[r²SCAN+D3(BJ)-ATM] Hf2Pt2GaBi [No. 122]: harmonic mean of the directional hole effective masses = 0.347 m₀
[r²SCAN+D3(BJ)] CaPS3 [No. 148], atomically thin sheet, 2 monolayers: harmonic mean of the directional hole effective masses = 2.396 m₀
[r²SCAN+D3(BJ)] Ga2Te5 [No. 36] (remark: doubtful): harmonic mean of the directional hole effective masses = 0.488 m₀
[AM05] GaAl3P2As2 [Amm2]: harmonic mean of the directional hole effective masses = 0.260 m₀